DFT results

Task: estimate the PBEsol + a Boltzmann size-effect model result for hcp Mg (P63/mmc) (averaged over orientations, single crystal with fully diffuse surfaces).
Answer: electrical resistivity as a 5 nm thin film at 295 K 11.9 uOhm cm, electrical resistivity as a 10 nm thin film at 295 K 8.15 uOhm cm, electrical resistivity as a 20 nm thin film at 295 K 6.02 uOhm cm and electrical resistivity as a 50 nm thin film at 295 K 4.62 uOhm cm